[r2SCAN+rVV10] CsTl3Po2 (space group Immm): cell volume per atom = 40.9 A^3/atom
[r2SCAN] Sr(NO2)2·H2O (space group P21): ⟨q_Bader⟩(Sr) = 1.70 e, ⟨q_Bader⟩(N) = 0.49 e, ⟨q_Bader⟩(H) = 0.62 e, ⟨q_Bader⟩(O) = -0.79 e
[r2SCAN] YScW2C3 (space group Cm, No. 8): partial DOS of Y 4d states at EF per eV and Y atom = 0.27, partial DOS of Sc 3d states at EF per eV and Sc atom = 0.26, partial DOS of W 5d states at EF per eV and W atom = 0.37, partial DOS of C 2p states at EF per eV and C atom = 0.079
[r2SCAN+rVV10] Rb2SnI2Cl2 (space group I4/mmm, No. 139): effective hole mass parallel to the ab plane = 0.16 m_0
[r2SCAN] ordered SrPd2Ge0.5Si1.5 (space group P-4m2, No. 115): number of 4d electrons per palladium atom in filled states = 9.3, occupied Pd 4d band center relative to the Fermi level = -3.80 eV, number of 4s electrons per germanium atom in filled states = 1.5, occupied Ge 4s band center relative to the Fermi level = -8.65 eV, number of 4p electrons per germanium atom in filled states = 3.0, occupied Ge 4p band center relative to the Fermi level = -3.14 eV
[r2SCAN] Y2Pt4InSi3 (space group P-4m2, No. 115): number of 4d electrons per yttrium atom in filled states = 2.0, occupied Y 4d band center relative to the Fermi level = -2.91 eV, number of 5d electrons per platinum atom in filled states = 9.0, occupied Pt 5d band center relative to the Fermi level = -4.23 eV, number of 5s electrons per indium atom in filled states = 1.1, occupied In 5s band center relative to the Fermi level = -6.75 eV
[r2SCAN] Nb2FeB2 (space group Immm, No. 71): electric field gradient Vzz at Nb = -2.24 ×10²¹ V/m², asymmetry parameter η of the Nb EFG tensor = 0.92, magnitude of e²qQ/h at the Nb site = 17.3 MHz, highest ν_NQR(Nb) = 2.68 MHz, electric field gradient Vzz at Fe = -4.19 ×10²¹ V/m², asymmetry parameter η of the Fe EFG tensor = 0.68
[r2SCAN] Nb6SnSb (space group Amm2, No. 38): average Bader volume per Nb atom = 17.1 Å3, average Bader volume per Sn atom = 22.8 Å3, average Bader volume per Sb atom = 24.1 Å3
[r2SCAN+rVV10] In3SnBi2 (space group C2/c): partial DOS of In 5s states at EF per eV and In atom = 0.13, partial DOS of In 5p states at EF per eV and In atom = 0.29, partial DOS of Sn 5s states at EF per eV and Sn atom = 0.089, partial DOS of Sn 5p states at EF per eV and Sn atom = 0.36, partial DOS of Bi 6s states at EF per eV and Bi atom = 0.038, partial DOS of Bi 6p states at EF per eV and Bi atom = 0.48
[r2SCAN] TlLuBeS3 (space group Cmcm): electric field gradient Vzz at Be = -0.35 ×10²¹ V/m², asymmetry parameter η of the Be EFG tensor = 0.44, magnitude of e²qQ/h at the Be site = 0.442 MHz, highest ν_NQR(Be) = 0.228 MHz
[r2SCAN] BaZrPt (space group P4/nmm, No. 129): DOS at the Fermi level (SOC included) = 0.89 per eV per atom
[r2SCAN] Hf3NiRhAuAl3 (space group P-6, No. 174): first-neighbor distance r(Ni–Al) = 2.45 Å, first-neighbor distance r(Hf–Rh) = 2.71 Å, first-neighbor distance r(Au–Al) = 2.72 Å
[r2SCAN] Sc2TiInN (space group P4/mmm, No. 123): cell volume per atom = 16.7 A^3/atom
[r2SCAN+rVV10] Rb2Tl3Br5 (space group C2/m, No. 12): electron effective mass along the b axis = 0.58 m_0, electron effective mass along a direction 2° from [001] = 1.0 m_0, effective mass of conduction electrons along a direction inclined 2° to the reciprocal lattice vector a* = 7.5 m_0
[r2SCAN+rVV10] RbSrDyCl6 (space group P-31c, No. 163) (remark: 4f levels left out): theoretical smallest valence-to-conduction band separation at the same k-point = 6.06 eV
[r2SCAN] ScZrNi4In2 (space group P-6m2, No. 187): interband ε2 at 0.5 eV = 45, interband ε2 at 0.75 eV = 32, interband ε2 at 1 eV = 30, interband ε2 at 1.25 eV = 24, interband ε2 at 1.5 eV = 17, interband ε2 at 2 eV = 11